DFT results

formula	space group	case	functional	surface energy [J/m2]
LaRhGa₄	Cmcm	(010)-oriented surface	r²SCAN	1.10